crystal; space group; case; theory; result
RuPSe; No. 14; under biaxial strain of +0.75% in the (001) plane; PET-OMat-S (machine-learned potential); frequency of the lowest Γ-point optical mode (negative values denote imaginary frequencies) 126.0 cm^-1
H5NCl2; No. 44; external pressure of 8 GPa; DFT-LDA; frequency of the lowest Γ-point optical mode (negative values denote imaginary frequencies) 143.1 cm^-1
Ta3Pt4Cu; No. 47; -; HISS; frequency of the lowest Γ-point optical mode (negative values denote imaginary frequencies) 46.88 cm^-1
PtSeSO8; No. 8; under biaxial strain of +0.8% in the (010) plane; PET-OMat-S+D3(BJ) (machine-learned potential); frequency of the lowest Γ-point optical mode (negative values denote imaginary frequencies) 63.37 cm^-1
Ag2CuTaTe4; No. 111; external pressure of 6 GPa; r2SCAN meta-GGA; "frequency of the lowest Γ-point optical mode (negative values denote imaginary frequencies) 32.91 cm^-1; ⟨ε_∞⟩ 9.175; zero-frequency electronic refractive index (directional average) 3.029"
Mg2KGaS4; No. 121; -; r2SCAN meta-GGA; "frequency of the lowest Γ-point optical mode (negative values denote imaginary frequencies) 99.63 cm^-1; ⟨ε_∞⟩ 4.149; zero-frequency electronic refractive index (directional average) 2.037; birefringence n_∥ − n_⊥ relative to the optic axis -0.037"
EuRhGa; No. 129; -; DFT (PBEsol); frequency of the lowest Γ-point optical mode (negative values denote imaginary frequencies) 77.57 cm^-1
Sr3BaS4; No. 221; -; r2SCAN meta-GGA; "frequency of the lowest Γ-point optical mode (negative values denote imaginary frequencies) 73.28 cm^-1; ⟨ε_∞⟩ 4.305; zero-frequency electronic refractive index (directional average) 2.075; birefringence n_∥ − n_⊥ relative to the optic axis 0.000"